Calculated properties

r2SCAN run on CuLiO2 (R-3m) finished: cell volume per atom = 8.6 A^3/atom
r2SCAN run on ScYF6 (P-1) finished: cell volume per atom = 12.1 A^3/atom